Computed values

rev-vdW-DF2 run on CF4 adsorbed on Ir(111) finished: longest F–C bond in the adsorbed species = 1.34 angstrom
rev-vdW-DF2 run on CF4* on W(110) finished: longest F–C bond in the adsorbed species = 1.34 angstrom